DFT results

Crystal  Space group  System  Functional  Remark  Result
an O vacancy with added N near the interface of amorphous Al2O3 on amorphous InGaZnO4  -  2.5 Å into the amorphous InGaZnO4 from interface 2  HISS  one site in one model; the defect moves or rebonds away from this site; an unsure charge correction; the same calculation in HSE06 missed its lab check  thermodynamic transition level ε(+5/+4) relative to the valence band maximum of amorphous InGaZnO4 1.63 eV
isolated Mo adatom on Al(111) whose top layer contains Pt at a fraction of 1/4  -  -  r2SCAN+rVV10  the adatom is metastable, as it's lower once it enters or rearranges the surface; the added element's arrangement is assumed  energy change on swapping places with a surface atom -2.277 eV
Al-site-doped AlP (F-43m) with 3.8×10²⁰ C atoms per cm³ (1.56% of that sublattice)  -  periodic array of neutral dopants, at the undoped r2SCAN lattice, no spin-orbit coupling  LAK on r2SCAN geometries  not checked against measurements  computed mean height above the valence band edge of the majority-spin impurity band in the forbidden gap 1.76 eV; computed minimum energy E_min of the impurity-derived majority-spin gap states (vs. VBM) 1.52 eV; computed energy above Ev of the top of the majority-spin impurity band in the band gap 1.82 eV; occupancy of the majority-spin in-gap impurity band 97 %; in-gap IB weight on C (majority spin, ↑) 23 %; weight on the first coordination shell of C of the majority-spin impurity band (IB) within the bandgap 42 %
α-alumina  -  Ir_Al defect, charge -2, spin 1, about C3 symmetry, nucleus: Ir with 6 O at 2.13 to 2.32 Å, part of the defect and with the most spin  PBEsol on HSE06 geometries  transition-metal guests' couplings missed their lab check; this charge is never the stable one; much of the isotropic part may be the PAW potential's error; the PAW potential made test molecules' isotropic parts too large; the orbital term is left out, and may be large; the isotropic part lacks core polarization  isotropic ¹⁹³Ir hyperfine coupling a -82.0 MHz
initially bare Si(100), with buckled dimers (p(2×2)), after adding 13.5 F per nm²  -  one impact of a neutral 25 eV Xe atom, incident along the normal, on a line that passes 0.72 Å from F 1.0 Å above the top and 1.81 Å from Si 0.2 Å below the top, slab at 0 K, depths below the host's highest atom, negative above it  r2SCAN molecular dynamics  the total energy wasn't well conserved; one trajectory, not a mean  net potential-energy increase ΔEp after 63.8 fs 6.49 eV; net potential-energy increase ΔEp after 82.7 fs 8.77 eV; net potential-energy increase ΔEp after 191.1 fs 15.95 eV; net potential-energy increase ΔEp after 350.1 fs 12.32 eV; net potential-energy increase ΔEp after 551.1 fs 9.15 eV; net potential-energy increase ΔEp after 698.1 fs 7.49 eV
vapor-phase conversion of HfCl4 and In(CH3)3 into Hf(CH3)Cl3 and In(CH3)2Cl by exchange of ligands  -  -  ωB97X-D3(BJ)  -  d(Hf–C) of the new bond in the first product 2.17 angstrom; Mayer bond index for the Hf-C bond formed in the first product 1.10; q_Hf (Hirshfeld, product 1) 0.68 e; length of the new indium–chlorine bond in the second reaction product 2.36 angstrom; second-product Mayer bond order for the newly created In–Cl bond 0.92; Hirshfeld atomic charge of In in the second reaction product 0.62 e
reaction Al(CH3)3* → Al(CH3)2* + CH3* on Al/Ni-terminated NiAl(110) precovered with 2.4 dmap per nm²  -  1.64 nm² cell, dmap: 1-dimethylamino-2-propoxide  rev-vdW-DF2  this method missed its lab check on clean surfaces' barriers; the layer has a lower arrangement that the search missed; the saddle has no imaginary mode on a rigid slab  Ea from the adsorbed reactant 0.26 eV
initially bare TiN(100), after adding 8.4 Cl per nm²  -  one impact of a neutral 25 eV Ar atom, incident along the normal, on a line that passes 1.36 Å from Cl 2.2 Å above the top and 1.01 Å from N 0.3 Å below the top, slab at 0 K, at the moment of the greatest force on the projectile  RPBE on r2SCAN geometries  not checked against measurements; one trajectory, not a mean  potential energy relative to the slab at rest and the projectile at infinity 13.71 eV
BiSbTe3  P2/m  B on Sb's site, an ordered alloy  r2SCAN+rVV10  -  boron Bader net charge at a total defect charge of 0 0.00 e
substitutional Pt on the Zr site in amorphous ZrB2  -  mean over sites  PBEsol on r2SCAN geometries  not checked against measurements; a learned potential made the glass; some hops end in hardly any well; sites were chosen for an easy hop of the host's atom  migration barrier into a neighboring Zr vacancy 1.19 eV
(0001) face of beta-Si3N4 carrying 6.0 NH2 sites and 6.0 NH sites per nm²  -  band of the skeletal bend at C bonded to O and Ru (mixed with the skeletal bend at Ru bonded to six C and N; 2 modes per cell) at the reacting site after the step Ru(dmbd)(CO)3 → Ru(dmbd)(CO)2* + CO (dmbd = 2,3-dimethylbutadiene), 1.5 nm² cell  r2SCAN+rVV10  such values missed their lab check in r2SCAN+rVV10; the product may have lower forms; less sure, as it couples to atoms that were held  harmonic frequency ω of the band's lowest-frequency mode 465 1/cm; harmonic frequency ω of the band's highest-frequency mode 492 1/cm
deposition of solid W from one WCl6(g) and 3 H2O(g), releasing 3/2 O2(g) and 6 HCl(g)  -  -  ωB97M(2) with measured sublimation enthalpies  the same calculation in ωB97M-V missed its lab check  heat of reaction at 298 K (ΔH) 7.64 eV
V-doped 2H-MoS2 (P63/mmc) with 3.12% of Mo sites substituted (5.8×10²⁰ cm⁻³)  -  bulk layered crystal, periodic array of neutral dopants, at the undoped r2SCAN+rVV10 lattice  r2SCAN+rVV10  not checked against measurements  average relative change in lattice parameter for an unconstrained cell -0.179 %; c-axis lattice strain upon cell relaxation -0.723 %; strain normal to the c axis if the cell were allowed to relax 0.093 %; (Δa/a)/N_dopant -3.11 Å^3; computed strain-induced band-gap shift (dopant lattice strain only) -0.041 eV
outward diffusion of O at the Si/Ti-terminated TiSi(210) surface  -  axes b < c < a, 1.0 O atoms/nm², from its most stable site 2.15 to 4.3 Å deep to that up to 2.15 Å deep  BEEF-vdW on rescaled rev-vdW-DF2 geometries  not checked against measurements  overall activation barrier Ea (not ZPE-corrected) 0.34 eV
amorphous indium gallium oxide with an atomic In:Ga ratio of 1:2  -  Ga atom (bonded to 4 O at 1.82 to 1.87 Å), defect-free, quenched sample 6  r2SCAN  such values missed their lab check; a learned potential made the glass  C_Q(⁷¹Ga) -19.1 MHz; asymmetry ηQ of the quadrupole coupling tensor 0.44
Al7BN8  Cm  Pd_B defect, an ordered alloy  HSE06  -  zero-phonon transition energy for hole capture by the q = -2 defect 2.76 eV; Franck–Condon relaxation energy on hole trapping by the -2 charge state 0.66 eV; mean phonon energy of the q → q + 1 hole-capture transition with q = -2 71 meV; lower-bound estimate of the Huang–Rhys parameter S for hole trapping in charge state -2 9.3; classical NMP hole-capture barrier (initial charge state -2) 1.67 eV; emission peak energy for radiative hole capture in charge state -2 2.10 eV
MoO2(acac)2 on Al-precovered Mo(321) (5.4 Al per nm²)  -  1.67 nm² cell, acac: acetylacetonate  r2SCAN+rVV10//rev-vdW-DF2  the same calculation in rev-vdW-DF2 missed its lab check on clean surfaces  adsorbate binding energy (negative = attractive) -6.81 eV
tetragonal barium titanate  P4mm  Pd_i defect, in the growth that favours it most, with chemical potentials relative to the elements of 0 eV for Pd  r2SCAN with HSE06 band edges  the perfect host is probably unstable at 0 K; not converged with the cell's size; a lower state may be missing; not checked against measurements  charge-state +4 formation energy (EF at the VB maximum) -1.15 eV
a shorted capacitor of wurtzite Al0.67Sc0.33N (0001) between Ru(0001) electrodes  -  8 cation planes thick, ordered alloy with zigzag chains of the rarer cation, hcp Ru strained to fit the film, abrupt single-domain model, with 1 N added for each outermost cation at its top interface, polarized toward the top interface  RPBE on r2SCAN+rVV10 geometries  not checked against measurements  out-of-plane electric field in the film (negative when opposite to the polarization) 2.3 MV/cm
O3 on GaN(10-10) where each outermost Ga holds one NH2 and each outermost N holds one H  -  coverage 1.01 per nm², reacted: split into NOH2 (with NH2 from the surface, unbound) and O2 (on Ga), 1 O-O bond opened  rev-vdW-DF2//r2SCAN+rVV10  not checked against measurements; other products may be lower  adsorption energy of the reacted state relative to the gas-phase molecule (negative if exothermic) -1.54 eV
Pd diffusion along the (10-11)[1-210] symmetric tilt grain boundary in hcp Ru  -  -  PBEsol  the same calculation in r2SCAN missed its lab check  migration energy of the substitutional palladium–ruthenium vacancy complex along [1-210] 2.10 eV; migration energy of the substitutional palladium–ruthenium vacancy complex along [10-1-2] 2.75 eV
β-Ga2O3  C2/m  Os on Ga's site, charge +1, spin 1, on the Ga site with 6 O at a mean 2.00 Å, about Cs symmetry, nucleus: Os with 6 O at 1.96 to 2.06 Å, part of the defect and with the most spin  PBEsol on HSE06 geometries  -  net spin within the atom's Voronoi cell 1.359 electrons
baddeleyite (zirconia)  -  C_i defect, net spin 0 μB at charge +2 and 1 μB at charge +1  DD-r2SCAN  one charge is never the lowest (negative U); such barriers missed their lab check, and real ones can be far lower  Marcus barrier height for electron trapping at the defect with charge +2 0.04 eV
MoC  P-6m2  Ir migration by the vacancy mechanism, on Mo's site, paired with a vacancy of Mo  PBEsol on r2SCAN geometries  not checked against measurements; activation energies built on it missed their lab check  migration barrier Em (∥ [001]) 3.66 eV; upper bound on the migration barrier for three-dimensional diffusion 4.05 eV; highest saddle-point energy for solute jumps, relative to the most stable solute–vacancy pair 2.01 eV